{"formula": "Sc3RhIn2AlGe2", "sg": "Amm2, no. 38", "xc": "DFT-r2SCAN", "bare plasma frequency ωpl [eV]": 2.66, "rms band velocity at the Fermi level [×10⁵ m/s]": 3.90, "ρλ [×10⁻¹⁶ Ω m²]": 28.6, "lowest Drude plasma frequency [eV]": 2.63, "max. plasma freq. [eV]": 2.68, "best-axis ρλ [×10⁻¹⁶ Ω m²]": 24.9}